Calculations on a neutral Pd vacancy in BaIr2PdGa4 (R-3m) (32-atom cell) with r2SCAN yield a density of states within about 0.4 eV of the Fermi energy of 0.385 states/eV per atom. With r2SCAN, we obtain for the Au_Co defect in cubic MnCoPtZn (F-43m, #216) (1 in every 8 substituted) a density of states within about 0.4 eV of the Fermi energy of 0.530 states/eV per atom, a spin polarization near E_F of -28.51 % and a largest atomic spin magnetic moment of 3.733 μ_B. With r2SCAN+SOC, we obtain for the Si_Pd× defect (5-fold site) in tetragonal Sr2Pd3AlSi4 (P-4m2, #115) (30 atoms/cell) a density of states within about 0.4 eV of the Fermi energy of 0.323 states/eV per atom. With PBEsol, we obtain for V substituting for Pt in PtCu3 (Pm-3m) (1 in 8) a density of states within about 0.4 eV of the Fermi energy of 0.514 states/eV per atom, a spin polarization near E_F of 12.80 % and a largest atomic spin magnetic moment of 1.707 μ_B. With HSE06, we obtain for monoclinic MnPd5 (C2/m, #12) (remark: not the ground state) a density of states within about 0.4 eV of the Fermi energy of 0.535 states/eV per atom, a spin polarization near E_F of -50.87 % and a largest atomic spin magnetic moment of 4.494 μ_B. Calculations on a neutral O interstitial in FeBiO4 (Cmmm) (24-atom cell) with OFR2 yield a density of states within about 0.4 eV of the Fermi energy of 0.295 states/eV per atom, a spin polarization near E_F of -25.62 % and a largest atomic spin magnetic moment of 3.778 μ_B. With LDA, we obtain for GaSn7Si6Ge10 (P1) (middle pair) (remark: doubtful) a density of states within about 0.4 eV of the Fermi energy of 0.124 states/eV per atom. With WC, we obtain for hexagonal HfPo(11-20) (P63/mmc, #194) (film 7.4 angstroms in thickness) a density of states within about 0.4 eV of the Fermi energy of 0.584 states/eV per atom.